compound  space group  case  theory  remark  result
Al₇GaN₈  Cm  Ta interstitial, ordered alloy  DD-RSH-CAM  a lower state may be missing; a further charge may be stable; this method missed its lab check  highest stable charge 5 e; lowest stable charge -1 e
α-cristobalite SiO2(101) with 4.9 Cl per nm²  -  etch step (*O)3SiCl + HF(g) → (*O)3SiF + HCl(g) (HF replacing Cl), 1.63 nm² cell  r²SCAN+rVV10  -  highest occupied level of the slab (after the step, with any gaseous product gone, relative to vacuum) -8.61 eV; lowest unoccupied level of the slab (after the step, with any gaseous product gone, relative to vacuum) -1.83 eV; change in the cell's outward dipole (after the step, with any gaseous product gone, from the surface before the step) -0.05 e Å
tetragonal polymorph of ZrO₂ (P42/nmc) with 3.12% of its cation sites taken by Mg and 3.12% by W  -  relaxed lattice parameters and positions (zero stress), one Zr₃₀MgWO₆₄ SQS, no configurational averaging  r²SCAN+rVV10  -  volume per cation site 33.68 Å³
clean TiN(100)  -  reaction [C5H8O2]H* + RuO4 → [C5H8O2]ORuO2(OH)* at a full inhibitor layer of pivalic acid (bound by tBuCOOH → C5H9O2* + ½ H2; 3.9 per nm²), A = 1.78 nm² per cell  r²SCAN+rVV10  an unconfirmed saddle; the reference layer relaxed to a lower form  Bader charge of the reacting C atom at the transition state -0.08 e; Bader charge of the reacting H atom at the transition state 0.48 e
gas-phase dissociative electron attachment e⁻ + HfCpBr2 → HfCpBr + Br⁻  -  -  B2GP-PLYP-D3(BJ)//ωB97X-D3(BJ)  not checked against measurements; a ground state's spin is unsure  thermochemical threshold energy at 0 K 1.45 eV
aqueous Si–C hydrolysis by H2O in SiC or SiCO modeled as a Si(CH₂SiH₃)₂(OH)-CH₂SiH₃ cluster  -  adduct-free direct route in pure H₂O, 3 explicit waters in addition to the reactants  r²SCAN-D4/SMD//B3LYP-D4  this method missed its lab check; the change with temperature is unreliable  log10 of the Eyring rate per bond in s⁻¹ (80 °C, in pure water) -13.7; log10 of the Eyring rate per bond in s⁻¹ (160 °C, in pure water) -10.3
asymmetric 46.8° grain boundary (1 -12 8)/(14 -3 2) (Σ19) in fluorite CoSi2  -  -  RPBE  not checked against measurements; a lower structure may exist; may depend on the cell's size  grain boundary energy 1.18 J/m²
β-Si₃N₄  P6₃/m  Sb dopant on a N site, nitrogen site having 3 silicon neighbours, mean distance 1.74 Å, excess of spin-up over spin-down worth 0 μB at charge +4 and 1 μB at charge +3  HISS  it has rearranged away from the named sites; an unsure charge correction  mass-weighted displacement ΔQ between the charge states (+4/+3) 2.54 amu^½ Å; largest displacement of an atom between the charge states (+4/+3) 0.20 Å
intermediate of the gas-phase ligand exchange Ni(tmeda)Cl2 + BH3 → NiH(tmeda)Cl + BH2Cl  -  triplet, with both the old and the new bonds; tmeda: tetramethylethylenediamine  ωB97X-V  -  B-Cl distance (bond that the reaction forms) 1.98 Å; B-Cl Mayer bond order (bond that the reaction forms) 0.69
amorphous InGaZnO₄ surface bearing 6.9 OH groups per nm²  -  reaction O-H* + Si(OEt)4 → O-Si(OEt)3* + EtOH (first ligand exchange), A = 1.16 nm² per surface cell  RPBE//r²SCAN+rVV10  r2SCAN+rVV10 missed its lab check on barriers; a more strongly bound state lies off this path; one patch of a glass that a learned potential made  activation barrier (from the adsorbed state) 1.18 eV
RuAl (CsCl prototype), Σ5 (210)[001] symmetric tilt grain boundary, interstitial O  -  areal solute density 1/1.19 nm⁻²  GGA-PBEsol  not checked against measurements  segregation energy from an interstitial site in bulk RuAl (negative if bound) (most stable site) -0.86 eV
gaseous Ir(hfac)(C2H4)⁻  -  doublet, anion of: (ethylene)(hexafluoroacetylacetonato)iridium  ωB97X-D3(BJ)  -  zero-point energy 3.260 eV
SiBr₄(a) → SiBr₃(a) + Br(a) on the W(110) facet  -  -  harmonic transition-state theory on rev-vdW-DF2  this method missed its lab check on barriers; it probably has a faster way to split; no saddle, as the path falls straight to the products; a reactant or product has no intact minimum; further bonds break past the saddle  log10 of the backward rate constant in s⁻¹ (300 °C, per site at unit coverages) 9.0
polar Pca2₁ phase of Hf₀.₅Zr₀.₅O₂ with 12.5 cat.% Y and 12.5 cat.% Ta  -  at zero stress, one Hf₁₂Zr₁₂Y₄Ta₄O₆₄ SQS realization, spatially uniform switching, roles of polar and spacer layers exchanged  r²SCAN+rVV10  this method missed its lab check; another path to the same state is lower; real films switch at far lower fields  intrinsic coercive field from the path's steepest slope (forward) 12.3 MV/cm; intrinsic coercive field from the path's steepest slope (backward) 13.3 MV/cm
a-Ta₂O₅ with an OH site density of 4.7 sites/nm²  -  reaction OH* + aniline → NHPh* + H2O, A = 1.27 nm² per cell  rev-vdW-DF2//r²SCAN+rVV10  not checked against measurements; one patch of a glass that a learned potential made; the slab has a lower form  reaction energy (from the separated reactants to the adsorbed products) -0.30 eV; reaction energy (from the separated reactants to the separated products) 0.24 eV; desorption energy of the gaseous product 0.54 eV
the gas-phase dissociative ionization e⁻ + Rh(C5Me5)(CO) → Rh(CO)⁺ + C5Me5 + 2 e⁻  -  -  PBE0-D3(BJ)//ωB97X-D3(BJ)  not checked against measurements; a ground state's spin is unsure  thermochemical threshold energy at 0 K 10.63 eV